Relaxed structures from a DFT study of Zn substituting for Al at the Σ3 (112)[1-10] symmetric tilt grain boundary in CsCl-type IrAl

They can include metastable forms and reference structures, such as a clean host or a free molecule. Learned potentials proposed many of the starting structures, and made any amorphous part.

A slab (Al79Ir80Zn), relaxed in r2SCAN with the first 24 atoms held:
160
Lattice="8.4672 5.1851 0 -8.4672 5.1851 0 0 0 36.31" pbc="T T F"
Al -0.002 0.932 17.431
Ir -4.236 3.514 17.407
Ir -0.002 3.514 17.407
Ir 4.231 3.514 17.407
Al -4.236 6.117 17.431
Al -0.002 6.117 17.431
Al 4.231 6.117 17.431
Ir -0.002 8.699 17.407
Ir -2.119 1.817 18.763
Ir 2.114 1.817 18.763
Al -6.353 4.407 18.77
Al -2.119 4.407 18.77
Al 2.114 4.407 18.77
Al 6.348 4.407 18.77
Ir -2.119 7.002 18.763
Ir 2.114 7.002 18.763
Al -0.002 0.924 20.101
Ir -4.236 3.503 20.126
Ir -0.002 3.503 20.126
Ir 4.231 3.503 20.126
Al -4.236 6.109 20.101
Al -0.002 6.109 20.101
Al 4.231 6.109 20.101
Ir -0.002 8.688 20.126
Al -6.336 5.981 6.502
Al -2.117 5.981 6.512
Al 2.103 5.981 6.502
Al 6.349 5.967 6.481
Ir -2.119 3.366 6.642
Ir -2.12 8.591 6.636
Ir 2.113 3.389 6.651
Ir 2.116 8.575 6.651
Al -4.234 4.307 7.514
Al -0.008 4.306 7.514
Al 4.232 4.305 7.526
Al -0.007 9.488 7.527
Ir 0.006 1.668 7.668
Ir 0.001 6.85 7.659
Ir -4.236 6.851 7.659
Ir 4.225 6.854 7.669
Al -2.121 2.575 8.919
Al 2.116 2.583 8.921
Al 2.11 7.768 8.921
Ir -2.122 5.149 8.962
Ir -6.348 5.184 8.962
Ir 2.105 5.183 8.962
Ir 6.345 5.193 8.958
Zn -2.12 7.755 8.956
Al -0.005 0.882 10.068
Al -4.226 6.075 10.064
Al -0.017 6.075 10.064
Al 4.229 6.067 10.068
Ir -4.242 3.476 10.156
Ir -0.002 3.476 10.155
Ir 4.207 3.489 10.165
Ir 0.017 8.675 10.165
Al -6.356 4.335 11.347
Al -2.121 4.333 11.349
Al 2.115 4.335 11.347
Al 6.346 4.327 11.336
Ir -2.122 1.741 11.374
Ir 2.11 1.738 11.374
Ir -2.122 6.915 11.399
Ir 2.113 6.923 11.374
Ir -0.008 0.033 12.59
Al -4.239 2.62 12.553
Al -0.003 2.62 12.553
Al 4.23 2.62 12.553
Ir -4.244 5.213 12.588
Ir 0 5.213 12.588
Ir 4.231 5.218 12.59
Al -0.004 7.805 12.553
Ir -2.121 3.488 13.799
Ir 2.114 3.487 13.799
Al -6.356 6.077 13.801
Al -2.121 6.078 13.8
Al 2.114 6.077 13.801
Al 6.346 6.078 13.801
Ir -2.121 8.677 13.802
Ir 2.111 8.672 13.799
Ir -0.004 1.771 15.001
Al -4.238 4.363 15.016
Al -0.003 4.363 15.016
Al 4.23 4.363 15.017
Ir -4.238 6.955 15
Ir -0.003 6.955 15
Ir 4.23 6.956 15.001
Al -0.004 9.549 15.017
Ir -6.353 5.231 16.249
Ir -2.12 5.231 16.248
Ir 2.114 5.231 16.249
Al -2.12 2.633 16.271
Al 2.114 2.633 16.27
Ir 6.347 5.232 16.251
Al -2.12 7.818 16.27
Al 2.114 7.818 16.27
Al -2.119 2.627 21.269
Al 2.114 2.626 21.269
Ir -6.353 5.228 21.279
Ir -2.12 5.228 21.278
Ir 2.114 5.228 21.279
Ir 6.347 5.228 21.278
Al -2.119 7.812 21.269
Al 2.114 7.812 21.269
Ir -0.004 1.754 22.534
Al -4.237 4.35 22.512
Al -0.004 4.35 22.512
Al 4.23 4.35 22.512
Ir -4.237 6.939 22.534
Ir -0.003 6.939 22.534
Ir 4.23 6.939 22.534
Al -0.004 9.535 22.512
Ir -2.121 3.487 23.723
Ir 2.112 3.487 23.723
Al -6.354 6.07 23.748
Al -2.12 6.069 23.748
Al 2.113 6.069 23.748
Al 6.347 6.069 23.748
Ir -2.121 8.672 23.723
Ir 2.112 8.672 23.723
Ir -4.238 5.186 24.944
Ir -0.004 5.186 24.944
Ir 4.229 5.186 24.944
Ir 8.463 5.186 24.944
Al -4.237 2.6 24.966
Al -0.004 2.6 24.966
Al 4.23 2.6 24.966
Al -0.004 7.785 24.966
Ir -2.121 1.741 26.157
Ir 2.113 1.741 26.157
Al -6.354 4.329 26.24
Al -2.12 4.329 26.24
Al 2.113 4.329 26.24
Al 6.347 4.329 26.24
Ir -2.121 6.926 26.157
Ir 2.112 6.926 26.157
Al -0.003 0.839 27.388
Ir -4.237 3.436 27.351
Ir -0.004 3.436 27.351
Ir 4.23 3.436 27.351
Al -4.236 6.024 27.388
Al -0.003 6.024 27.388
Al 4.231 6.024 27.388
Ir -0.004 8.621 27.351
Ir -6.35 5.107 28.639
Ir -2.117 5.107 28.639
Ir 2.117 5.107 28.639
Ir 6.351 5.107 28.639
Al -2.119 2.563 28.804
Al 2.114 2.563 28.804
Al -2.119 7.748 28.804
Al 2.114 7.748 28.804
Ir -0.001 1.633 29.66
Ir -4.234 6.819 29.66
Ir -0.001 6.819 29.66
Ir 4.233 6.819 29.66
Al -4.233 4.229 29.812
Al 0.001 4.229 29.812
Al 4.234 4.229 29.812
Al 0.001 9.414 29.812
